First-principles data

Task: estimate the HSE06 hybrid DFT result for the In-Cu pair (In(Zn)–Cu(Zn)) in wurtzite ZnO (charge +1, spin 1/2, about C1 symmetry, nucleus: Cu with 4 O at 1.91 to 2.14 Å, part of the defect and with the most spin) (remark: transition-metal guests' couplings missed their lab check; much of the isotropic part may be the PAW potential's error; the orbital term is left out, and may be large).
Answer: principal ⁶³Cu hyperfine value (smallest in size) 7.93 MHz, principal ⁶³Cu hyperfine value (middle in size) 133 MHz, principal ⁶³Cu hyperfine value (largest in size) -790 MHz and core-polarization part of the isotropic ⁶³Cu hyperfine coupling -242 MHz